Calculated properties

PBE0 run on Pb5S3Se2 (space group Immm, orthorhombic) finished: calculated direct gap Eg,dir = 1.046 eV
HISS run on In6GaSb7 (space group R3, rhombohedral) finished: calculated direct gap Eg,dir = 0.764 eV, mh* (harmonic average over directions) = 0.087 mₑ
HSEsol run on RbTaBr6 (space group R-3m) finished: calculated band gap = 2.85 eV
r²SCAN run on Hf3NbO8 (space group Cmmm), +3% uniaxial strain along [010] finished: volume = 10.9 Å^3/atom
GGA-PBEsol run on Nb3V2Te4 (space group Cm, monoclinic), constrained to the Ta2Nb3Te4 lattice finished: electronic density of states near the Fermi level (within about 0.2 eV) = 0.810 states/eV per atom
CHGNet 0.3.0 (machine-learned potential) run on Ti2CN (space group C2/m, monoclinic), uniaxial strain ε = +1.5% along [100] finished: E(ε) − E(0) = 1.525 meV/atom, uniaxial tensile stress (negative in compression) = 3.287 GPa
HSE run on Hf2PdSb3 (space group P-4m2, tetragonal) finished: calculated band gap = 0.00 eV
r²SCAN run on SrMg5Te6 (space group C2/m, monoclinic) finished: E_form = -1.13 eV/atom